formula; system; method; remark; quadrupole coupling eQVzz/h of ²⁵Mg [MHz]; net spin on the atom (in its Voronoi cell) [electrons]
magnesium oxide (MgO); complex of a substitutional Ga impurity at the Mg site and a substitutional Li impurity at the Mg site (Ga_Mg–Li_Mg), charge -1, spin 1/2, about C2v symmetry, nucleus: Mg with 6 O at 2.02 to 2.11 Å, 4.36 Å from the atom with the most spin, mean of 2 alike; PBEsol on HSE06 geometries; this charge is never the stable one; -4.34; 0.010